| crystal | space group | method | remark | maximum zone-center phonon frequency (no LO-TO splitting) [cm⁻¹] |
|---|---|---|---|---|
| SrEu3O4 | Pm-3m | MACE-MPA-0 (machine-learned potential) | without LO-TO splitting | 283 |